Simulation summary

Formula  Space group  Theory  Result
Br6CsPuY  P-31c  r²SCAN+U  magnitude of m_s(Pu) with SOC 5.37 μ_B; net spin moment μ_S from a spin-orbit calculation 5.86 μB per formula unit
Na2O8Pt3  C2/m  r2SCAN  magnitude of m_s(Pt) with SOC 0.21 μ_B; net spin moment μ_S from a spin-orbit calculation 1.91 μB per formula unit
Br6ReTl2  Fm-3m  r²SCAN+rVV10  magnitude of m_s(Re) with SOC 1.88 μ_B
Na2O4PuY  P2/m  r2SCAN  magnitude of m_s(Pu) with SOC 4.18 μ_B
Mn2Te6Tl3U  C2/m  r²SCAN+rVV10  magnitude of m_s(Mn) with SOC 4.42 μ_B; magnitude of m_s(U) with SOC 1.83 μ_B
NiAs-type FeSb  -  r2SCAN  magnitude of m_s(Fe) with SOC 2.51 μ_B
TlRuH2Cl8  P-1  r²SCAN+rVV10  magnitude of m_s(Ru) with SOC 0.72 μ_B
Ce3Pb5Sn2  Cmmm  r2SCAN  magnitude of m_s(Ce) with SOC 1.02 μ_B; net spin moment μ_S from a spin-orbit calculation 1.15 μB per formula unit